First-principles data

## m-ZrO<sub>2</sub>, (V<sub>O</sub>–La<sub>Zr</sub>) defect complex, charge -2, spin 1/2, on the O site with 3 Zr at a mean 2.09 Å, about C1 symmetry, nucleus: Zr with 7 O at 2.06 to 2.26 Å, 3.55 Å from the atom with the most spin
HSE results
remark: hardly checked against measurements for such a metal; much of the isotropic part may be the PAW potential's error; the isotropic part is numerically unsure by about 3 MHz; the orbital term is left out, and may be large; the isotropic part lacks core polarization
smallest-magnitude principal value of the ⁹¹Zr hyperfine tensor: -5.98 MHz
intermediate-magnitude principal value of the ⁹¹Zr hyperfine tensor: -6.96 MHz
A(⁹¹Zr) principal value (largest in magnitude): -8.62 MHz